DFT results

[DFT (r2SCAN)] AlTe (aluminum monotelluride) (Fm-3m), uniaxially strained by -1.5% along [001]: density = 5.195 g/cm³, mean distance to the nearest neighbour = 2.877 Å, shortest distance from Al to its first shell of neighbours = 2.877 Å, longest distance from Al to its first shell of neighbours = 2.930 Å, mean transverse strain = 0.338 %
[PET-MAD-S 1.6 (machine-learned potential)] Bi3 Sb2 Se1 (P-3m1): energy of formation = -0.1 eV/atom